PBEsol run on delafossite PdCoO2 (space group R-3m), As substituting for O, 1 in 14 finished: ΔE_sub = 4.37 eV
SG4 run on Co2AuSe4 (space group I4_1/amd, No. 141), substitutional Te impurity at the Se site (TeSe), 1 of 16 replaced (remark: doubtful: it includes the strain energy of another functional's geometry) finished: ΔE_sub = 0.26 eV
HSE06 run on Cd3HgTe4 (space group Amm2), Ga substituting for Hg, 1 in 4 (remark: doubtful: it includes the strain energy of another functional's geometry) finished: ΔE_sub = 0.54 eV
r2SCAN run on ordered In0.25Ga0.25Al0.5P (space group P-4m2, No. 115), substitutional Cd impurity at the Al site (CdAl) (site 3 of 3), 1 of 8 replaced finished: ΔE_sub = 2.07 eV
PET-OMat-S (machine-learned potential) run on Pt3Bi2Se2 (space group I2_13, No. 199), substitutional Te impurity at the Se site (TeSe), 1 of 8 replaced finished: ΔE_sub = 0.16 eV
r2SCAN run on In4Ga2AsSb5 (space group P3m1), Pb substituting for In (site 2 of 4), 1 in 12 (remark: doubtful) finished: ΔE_sub = 0.93 eV
vdW-DF-cx run on Cs2Pt3Se4 (space group Fmmm), P substituting for Se, 1 in 16 (remark: doubtful: it includes the strain energy of another functional's geometry) finished: ΔE_sub = 0.87 eV
r2SCAN+D3(BJ) run on BaSiP2O8 (space group C2/m, No. 12), substitutional Sb impurity at the P site (SbP), 1 of 8 replaced (remark: doubtful: the cell isn't fully relaxed) finished: ΔE_sub = 5.71 eV
MS1 run on CuHf2Bi3 (space group P-4m2, No. 115), substitutional Sb impurity at the Bi site (SbBi) (8-fold site), 1 of 12 replaced (remark: doubtful: it includes the strain energy of another functional's geometry) finished: ΔE_sub = -0.64 eV
MACE-MPA-0 (machine-learned potential) run on LaRhNiSnSb (space group Cmme), In substituting for Sb, 1 in 6 finished: ΔE_sub = 1.04 eV
MACE-MPA-0 (machine-learned potential) run on Ca2Ni3As4 (space group P4mm), Pb substituting for As (5-fold site), 1 in 16 finished: ΔE_sub = 1.41 eV
r2SCAN+D3(BJ) run on Mo3VS6Se2 (space group Imm2, No. 44), substitutional Te impurity at the Se site (Te_Se), 1 of 4 replaced finished: ΔE_sub = 0.80 eV